DFT results

Within DFT (PBEsol), Ta-site Hf at an edge dislocation with b ∥ ⟨100⟩ in cubic elemental tantalum in Im-3m (⟨100⟩(011) slip system, dislocation line along ⟨011⟩, one defect every 9.3 Å along the dislocation) is found to have a distance between Hf and its closest neighboring atom in the bulk of 2.89 angstrom and a Löwdin atomic charge on Hf (bulk) of -0.05 e.
Substitutional Hf on the Ge site at the Lomer dislocation core in cubic germanium in Fd-3m (Burgers vector 1/2⟨110⟩, line along ⟨110⟩, glide plane (001), core structure: 5/7 ring, one defect per 16.1 Å of line) was studied in r2SCAN meta-GGA (remark: the crystal between the cell's cores is strongly sheared), where its nearest-neighbor distance of Hf in bulk, q = 0 equals 2.61 angstrom, its Lowdin charge of Hf, bulk defect in charge state 0 equals 0.92 e and its ΔV_rel (bulk, q = 0) equals 14.4 Å³.